Simulation summary

orthorhombic ordered Ge₀.₅Si₀.₅C in Amm2 was studied in rev-vdW-DF2, where its configurational energy relative to the ordered P6̄m2 structure containing 0% unlike pairs equals -24.75 meV atom⁻¹.
Within PBE+D3(BJ), 2H-WSSe in P63mc is found to have a configurational energy relative to the ordered P6̄m2 structure containing 0% unlike pairs of -6.392 meV atom⁻¹.
trigonal MoSeTe in P3̄m1 was studied in DFT-LDA (remark: doubtful: it includes the strain energy of another functional's geometry), where its configurational energy relative to the ordered P6̄m2 structure containing 0% unlike pairs equals -0.640 meV atom⁻¹.